DFT results

Compound, Symmetry, System, Method, Remark, Result
wurtzite cadmium selenide, -, Ti_Cd, hybrid DFT (HSE06), this method missed its lab check on levels, PL band width W(300 K) for electron capture by the +2 state 0.35 eV
ruthenium (Ru), "P63/mmc, no. 194", "H adatom on the (0001) surface, unreconstructed, with the A step (close-packed, with a square microfacet), on the vicinal (01-19) surface with terraces 10.5 Å wide on average, between A and B steps in turn, one H per 8.1 Å of step, with H in the terrace's middle, bonded to 1 Ru of the terrace", DFT (PBEsol), -, height relative to the unrelaxed terrace 1.58 angstrom; minimum H-Ru distance 1.64 angstrom
the gas-phase reaction Zn(OiPr)2 → ZnH(OiPr) + Me2CO, -, -, ωB97M-V//PBE0-D3(BJ), not checked against measurements, "reaction enthalpy change, ΔH_rxn (298 K) 65.7 kJ mol⁻¹; reaction Gibbs free energy at 298 K and 1 bar 12 kJ mol⁻¹; reaction Gibbs free energy at 500 K and 1 bar -27 kJ mol⁻¹; reaction Gibbs free energy at 700 K and 1 bar -66 kJ mol⁻¹"
sapphire (alumina), -, "(O_i–O_i) defect complex, most favourable atomic arrangement for each defect charge", DD-r2SCAN, not checked against measurements, (2+/+) charge transition level above the VBM 1.96 eV; linear pressure coefficient of ε(+2/+1) − E_VBM -19 meV/GPa; pressure coefficient of EC − ε(+2/+1) 69 meV/GPa
trimolybdenum silicide (Mo3Si), "Pm-3n, no. 223", 0.2 atomic percent excess molybdenum, PBEsol + dilute-defect thermodynamics, "the same calculation in r2SCAN missed its lab check on diffusion in compounds; a lower path may exist; the path's top is no true saddle, so the barrier is a little low", "Q_eff (300 °C, Si interstitial, formation + migration) 8.28 eV"
gaseous Mg(thd)2, -, "name: bis(2,2,6,6-tetramethyl-3,5-heptanedionato)magnesium", PBE0-D3(BJ)//ωB97X-D3(BJ), not checked against measurements, vertical IP 8.02 eV; first adiabatic ionization energy 7.63 eV; EA (adiabatic) 0.27 eV; vertical photodetachment energy of the anion 0.56 eV
pre-reaction complex of the gas-phase oxidative addition RhH(CO)3 + NH3 → RhH2(NH2)(CO)3, -, multiplicity: singlet, ωB97M-V//ωB97X-D3(BJ), not checked against measurements, enthalpy relative to the separated reactants at 298 K -38.3 kJ mol⁻¹
gas-phase reaction AlMe2(OAc) → AlMe2 + OAc, -, -, ωB97M-V//PBE0-D3(BJ), not checked against measurements, BDE_298 599.9 kJ mol⁻¹; reaction Gibbs free energy at 298 K and 1 bar 543 kJ mol⁻¹; reaction Gibbs free energy at 500 K and 1 bar 504 kJ mol⁻¹; reaction Gibbs free energy at 700 K and 1 bar 466 kJ mol⁻¹
reaction cyclo[C(CCH)CCHCHCH]* → cyclo[C(C)CCHCHCH]* + CH* on Al/Ni-terminated NiAl(110), -, -, rev-vdW-DF2, not checked against measurements, reaction energy at infinite separation of the adsorbed species 0.63 eV
"amorphous mixed oxide of indium, gallium and zinc in the atomic proportions 1:1:2", -, "O atom (bonded to 1 Ga and 3 Zn; 2.90 Å from the defect) at an O vacancy (charge +2; the missing O was bonded to 1 In, 1 Ga and 2 Zn; nearest metals Zn at 1.7 Å, In at 2.3 Å, Ga at 2.5 Å, Zn at 3.1 Å and Zn at 3.3 Å)", LAK on r2SCAN geometries, such values missed their lab check; a learned potential made the glass; includes a lasting rearrangement of the glass, nuclear quadrupole coupling constant C_Q of ¹⁷O 2.54 MHz
amorphous InGaZnO4 (cooled at 270 K/ps), -, "Ga atom (bonded to 4 O; 3.55 Å from the defect) at an O vacancy (charge 0; the missing O was bonded to 2 In and 1 Ga; nearest metals Ga at 1.6 Å, In at 1.7 Å, In at 2.5 Å, In at 3.5 Å and In at 3.5 Å)", DFT (r2SCAN), not checked against measurements; a learned potential made the glass; with the core hole its sign may differ, initial-state ΔBE(Ga 1s) vs. the Ga mean in the defect-free film -0.02 eV; initial-state chemical shift of the Ga 1s XPS binding energy from the same atom's defect-free value -0.04 eV
"aqueous Ga(OH)2(H2O)-OGa(OH)2(H2O) + H2PO4⁻ reaction (Ga–O cleavage, Ga2O3 cluster model)", -, "plus 3 explicit H2O, etchant conc. 1 M, route beginning with attachment of the incoming group to the metal", r2SCAN-D4/SMD//B3LYP-D4, "this method missed its lab check; the change with temperature is unreliable; the metal has fewer neighbors than in many solids, so may react far more easily than its film; the metal may hold too few waters; ωB97M-V's barriers on metals are below measured ones; forms with a further bridge, which can be much lower, were left out", "log10 k (Eyring, per bond, k in s⁻¹, 80 °C, 1 M etchant) 8.7; log10 k (Eyring, per bond, k in s⁻¹, 160 °C, 1 M etchant) 9.5"
unsupported 4-cation-layer ZrO2 (111) slab cleaved from the monoclinic P21/c phase, -, zero adsorbate coverage, r2SCAN+rVV10, not checked against measurements, average bond length d_avg in cation layer 1 from the surface (mean of both sides of the slab) 2.116 angstrom; average bond length d_avg in cation layer 2 from the surface (mean of both sides of the slab) 2.138 angstrom
vacant O site near the junction of SiO2 with the (111) surface of Si, -, "depth 5.6 Å in a-SiO2 from interface 2, site with 2 Si bonds, Fermi level at the Si valence-band maximum, referenced to O2 molecules", hybrid DFT (HSE06), one site in one model; not checked against measurements, "ΔEf, charge state +2 7.74 eV; ΔEf, charge state +1 7.60 eV; ΔEf, charge state 0 5.24 eV"
reaction AlH(CH3)F(a) → Al(CH3)F(a) + H(a) on Al-terminated γ-TiAl(110), -, -, harmonic transition-state theory on r2SCAN+rVV10//rev-vdW-DF2, the same calculation in rev-vdW-DF2 missed its lab check on barriers; the slab's lower magnetic state isn't used, "log₁₀ of the forward rate constant kf (s⁻¹) at 200 °C 12.8; log₁₀ of the forward rate constant kf (s⁻¹) at 300 °C 12.7; log₁₀ of the forward rate constant kf (s⁻¹) at 400 °C 12.7; log10(k_rev/s⁻¹) at 300 °C, per site at unit coverages 8.1; log10 of the reactive sticking probability at 300 °C 0.0"
Ca/Nb co-substituted wurtzite GaN with cation-site fractions of 33.3% Ca and 16.7% Nb, -, "fully relaxed, single Ga24Ca16Nb8N48 SQS", DFT (r2SCAN), not checked against measurements, open-circuit longitudinal sound velocity along the c axis 4.69 km/s